Computed values

compound & space group & case & theory & remark & result \\
\hline
SnZrCa$_2$O$_6$ & I4/m, No. 87 & - & PBE0@PBE & - & computed minimum direct band gap 6.756 eV \\
Cd4ZnSe5 & I-4m2 & +1.6% uniaxial strain along [001] & PBEsol & - & computed minimum direct band gap 0.517 eV \\
HfTiSi2 & Cmmm & - & PBE & - & formation enthalpy -0.47 eV atom⁻¹ \\
BiNbLi$_2$O$_6$ & R$\bar{3}$, No. 148 & - & HSE06@PBE & - & computed minimum direct band gap 3.305 eV \\
InGaSe3 & - & sheet & LDA & - & in-plane ⟨Y$_{2D}$⟩ 75.96 N/m \\
SnSi$_4$C$_5$ & R3m, No. 160 & - & mBJ & - & directionally averaged hole effective mass (harmonic mean) 0.612 m_0 \\
Ti2Si3C5 & P3m1 & -1% uniaxial strain along [0001] & PBEsol & doubtful & average electron effective mass 0.89 m_0 \\
GeSi$_5$N$_8$ & R$\bar{3}$m, No. 166 & biaxially strained by -0.75% in the (0001) plane & HSE06@PBE & - & computed minimum direct band gap 3.844 eV \\
Sn$_2$BiNaO$_6$ & P4mm, No. 99 & - & PBE & - & formation enthalpy -1.38 eV atom⁻¹ \\
Co$_4$RuSi$_{10}$ & C2/m, No. 12 & uniaxial strain ε = -1.5% along [010] & PBE & - & mean atomic volume 13.1 A^3/atom \\
SnSi$_3$ & R3m, No. 160 & - & GW (G0W0 from PBE) & - & computed band gap E$_g$ 0.65 eV \\
rocksalt hafnium nitride & - & - & r²SCAN & without LO-TO splitting & maximum zone-center phonon frequency (no LO-TO splitting) 497 cm^-1 \\
Ga$_6$Fe$_6$Hf & Immm, No. 71 & - & LAK & - & density of electronic states g(E) within roughly 0.4 eV on either side of the Fermi level 0.375 states/eV per atom; degree of spin polarisation around E$_F$ 6.71 %; highest spin magnetic moment among all atomic sites 2.518 μ_B \\
ZnCd$_3$S$_4$ & Cm, No. 8 & - & Stillinger-Weber (force field) & - & mean atomic volume 23.5 A^3/atom \\
Y$_3$Si$_6$N$_{11}$ & P4bm, No. 100 & uniaxial strain ε = +2% along [001] & PBE & - & directionally averaged hole effective mass (harmonic mean) 1.549 m_0; ΔE vs. the undeformed cell 4.221 meV per atom; σ$_{uniaxial}$ (tensile > 0) 5.756 GPa \\
Al$_2$Ga$_4$P$_3$Sb$_3$ & P$\bar{4}$m2, No. 115 & uniaxial strain ε = +2.4% along [110] & GW (G0W0 from PBE) & - & computed minimum direct band gap 0.747 eV \\